Task: estimate the LDA result for Ca-Ta co-doped wurtzite AlN with 33.3% Ca and 16.7% Ta on the cation sites (stress-free, one quasi-random Al24Ca16Ta8N48 cell).
Answer: static k value perpendicular to the c-axis at fixed strain 12.86 and clamped static relative permittivity along the c axis 15.05

Q: What does rev-vdW-DF2 give for monolayer puckered SnSe (free-standing) containing Bi_Se (remark: a carrier spreads over the cell; not checked against measurements)?
A: The neutral-defect formation energy with μ_Bi and μ_Se from solid Bi and solid Se is 1.72 eV.

Q: What does B2GP-PLYP-D3(BJ)//ωB97X-D3(BJ) give for the gas-phase ion-pair formation e⁻ + SiCl2(NMe3) → SiCl(NMe3)⁺ + Cl⁻ + e⁻ (remark: not checked against measurements)?
A: The thermodynamic energy threshold E_thr at 0 K is 6.66 eV.

Q: What does rev-vdW-DF2 give for Sb_Si in NiSi2(111) (Si termination, depth 4.6 Å)?
A: The height of Sb relative to the top atomic plane of the clean surface is -4.54 Å, the Sb displacement from the ideal lattice site is 0.07 Å, the nearest-neighbor Sb–Ni distance is 2.48 Å, the nearest-neighbor Sb–Si distance is 2.81 Å, the Sb Bader charge is 0.31 e and the maximum atomic displacement d_max in the host is 0.20 Å.

Task: estimate the B2GP-PLYP-D3(BJ)//ωB97X-D3(BJ) result for gaseous borazine.
Answer: vertical ionisation energy (VIE) 10.29 eV and adiabatic ionisation potential (AIP) 9.92 eV

Task: estimate the LAK on r²SCAN geometries result for an In atom (bonded to 5 O; 3.14 Å from the defect) at interstitial H (charge +1; as a hydroxyl; nearest metals In at 2.6 Å, In at 2.6 Å, In at 2.9 Å, Ga at 3.1 Å and In at 3.1 Å) in a-InGaZnO4 (low density, 5.24 g/cc) (remark: such values missed their lab check, which had only other elements; a learned potential made the glass).
Answer: quadrupole coupling constant C_Q of ¹¹⁵In 218 MHz

Task: estimate the HISS result for a vacancy–H defect pair (Vac_O–H_i) in bixbyite diindium trioxide [No. 206] (net spin 1 μB at charge +2 and 0 μB at charge +1, in a metastable form at charge +1) (remark: one charge is never the lowest (negative U); the pair isn't bound at some charges; the host also self-traps holes; such values missed their lab check).
Answer: vertical emission energy for radiative capture of a hole by the defect in charge state +1 2.29 eV

Task: estimate the ωB97X-D3(BJ) result for gaseous ZrI3⁻ (triplet, anion of: zirconium triiodide) (remark: a ground state's spin is unsure).
Answer: zero-point energy EZP 0.042 eV